DFT results

Calculations on ordered GaSb0.25As0.75 (P-43m, No. 215) with r2SCAN+rVV10 yield a mean coefficient of linear thermal expansion at 100 K of 3.1 ppm/K, a mean coefficient of linear thermal expansion at 200 K of 5.7 ppm/K, a mean coefficient of linear thermal expansion at 300 K of 6.5 ppm/K, a mean coefficient of linear thermal expansion at 400 K of 6.7 ppm/K, a mean coefficient of linear thermal expansion at 500 K of 6.9 ppm/K and a mean coefficient of linear thermal expansion at 700 K of 7.0 ppm/K.